Task: estimate the HSE06+BSE result for BiYO2F2 [P-4m2, no. 115].
Answer: median energy of the optical transitions 6.699 eV

Q: What does HSE06+BSE give for SnSe2 (tin(IV) selenide) [Fd-3m, no. 227]?
A: The median energy of the optical transitions is 4.406 eV.

Task: estimate the DFT-PBEsol result for AuRbO2 [C2/m, no. 12] (lattice parameters set to KAuO2 values).
Answer: median energy of the optical transitions 6.236 eV

Task: estimate the DFT (r2SCAN) result for YSeCl [F-43m] (on the lattice of LaSeCl).
Answer: median energy of the optical transitions 5.489 eV

Q: What does TASK give for HgMg5O6 [P-6m2, no. 187]?
A: The median energy of the optical transitions is 8.082 eV.

Q: What does G0W0+BSE give for LaSeCl [F-43m] (remark: doubtful)?
A: The median energy of the optical transitions is 5.851 eV.